DFT results

| Compound | Space group | Case | Functional | Result |
|---|---|---|---|---|
| Be4HgS5 | R3m | - | hybrid DFT (HSE06) | calculated smallest direct gap 2.064 eV |
| CaO₃ | Aea2 | ε_biax = +1% in the (001) plane | DFT (LDA) | calculated smallest direct gap 2.074 eV |
| NaAg₄Cl₅ | I4/mmm | uniaxial strain ε = +1.5% along [001] | hybrid DFT (HSE06) | calculated smallest direct gap 3.942 eV; energy relative to the unstrained cell 0.449 meV/atom; uniaxial stress, positive in tension 0.428 GPa |
| Cs4Cu4Te3Se | Cm | -4.5% uniaxial strain along [100] | GW (G₀W₀@PBEsol) | calculated smallest direct gap 2.500 eV |
| Mg₂CuGaS₄ | I-42m | - | DSH | calculated smallest direct gap 3.776 eV |
| B4PAsSb2 | Pmm2 | at 6 GPa | B1WC | calculated smallest direct gap 1.024 eV |
| CaGeTe2 | Pm | - | evGW0@PBEsol | calculated smallest direct gap 1.321 eV |
| Lu₂C₃N₆ | C2/m | same cell size and shape as Y₂C₃N₆ | hybrid DFT (HSE06) | calculated smallest direct gap 3.893 eV |